Simulation summary

Q: What does r2SCAN meta-GGA give for GaRuO4 (space group P2/c)?
A: The atomic volume is 10.2 Å³/atom.